DFT (r2SCAN) gives Y6As3PSe2 in C2/m an ε$_2$^inter(0.5 eV) of 8.4, an ε$_2$^inter(0.75 eV) of 1.9, an ε$_2$^inter(1 eV) of 0.84, an ε$_2$^inter(1.25 eV) of 0.69, an ε$_2$^inter(1.5 eV) of 0.50 and an ε$_2$^inter(2 eV) of 3.4.